DFT results

Q: What does TPSS give for orthorhombic GeNb<sub>5</sub> (Cmmm) (remark: doubtful: it includes the strain energy of another functional's geometry)?
A: The formation energy is -0.2 eV per atom.

Q: What does PET-OMat-S (machine-learned potential) give for tetragonal NiPdSn<sub>2</sub> (P4/mmm)?
A: The formation energy is -0.2 eV per atom.

Q: What does r2SCAN meta-GGA give for BaAu2InS4 (I222)?
A: The formation energy is -0.9 eV per atom.

Q: What does AM05 give for monoclinic InTaTe<sub>4</sub> (P2/c)?
A: The formation energy is -0.1 eV per atom.

Task: estimate the MACE-MPA-0+D3(BJ) (machine-learned potential) result for Li2ThBr6 (P-31m).
Answer: formation energy -1.9 eV per atom

Q: What does mBEEF give for TaGe2 (P4/nmm)?
A: The formation energy is -0.1 eV per atom.

Task: estimate the r2SCAN+rVV10 result for monoclinic Ba<sub>2</sub>H<sub>2</sub>I<sub>2</sub>OS (Cm).
Answer: formation energy -1.9 eV per atom

Task: estimate the r2SCAN meta-GGA result for rhombohedral H<sub>6</sub>RhY (R-3m).
Answer: formation energy -0.5 eV per atom

Q: What does MS-B86bl give for orthorhombic HfN<sub>2</sub>Sn<sub>3</sub>Zr<sub>4</sub> (Fmmm)?
A: The formation energy is -0.4 eV per atom.

Task: estimate the rev-vdW-DF2 result for tetragonal CuMg<sub>2</sub>Pd (P4/mmm).
Answer: formation energy -0.3 eV per atom

Q: What does PET-OMat-S (machine-learned potential) give for rhombohedral C<sub>2</sub>Pb<sub>5</sub>Si (R3m)?
A: The formation energy is 0.9 eV per atom.

Q: What does optB86b-vdW give for CdAl4As4Te (R3m) (remark: doubtful: it includes the strain energy of another functional's geometry)?
A: The formation energy is -0.4 eV per atom.